Mg2AuAg (space group Fm-3m) / LDA / near-Fermi-level density of states (DOS, window half-width ≈ 0.2 eV) 0.274 states/eV per atom / ⟨vF⟩ 12.58 10⁵ m/s
Cu3O6Sr2Y, (101) thin film, thickness: approx. 11 Å, indexing: ordered cell, substitution: Zn for outermost Cu / GGA-PBEsol / near-Fermi-level density of states (DOS, window half-width ≈ 0.2 eV) 0.129 states/eV per atom